scandium vanadium oxide (ScV2O6) (space group #8); Boltzmann equation in r2SCAN+U; relative contribution of phonon coherences to the lattice thermal conductivity at 300 K (BTE, r2SCAN+U) 15.94 %; mean relative phonon linewidth at 300 K (BTE, r2SCAN+U) 4.16 %
barium erbium silver sulfide (BaErAgS3) (space group #12), (1 0 0) face; DFT-r2SCAN; γ_surf 0.45 J/m2
strontium germanide (SrGe2) (space group #164); DFT-r2SCAN; net magnetization 0.00 Bohr magnetons per atom
MnP-type NiSi (space group Pnma), (012) surface, no spin; DFT-PBEsol; work function Φ 4.69 eV; vs measured: NiSi (Pnma): work function = 4.82 eV